| Formula | Space group | Case | Method | low-frequency dielectric constant |
|---|---|---|---|---|
| LiSr2O6I | #148 | - | r2SCAN+D4 | 14.6 |
| AgBiW2O8 | #82 | - | r2SCAN | 39.2 |
| Sr4SbCl5 | Immm | - | r2SCAN | 8.5 |
| Al3GaO4 | #1 | +1.2% strain applied along the [001] axis | PBEsol | 7.4 |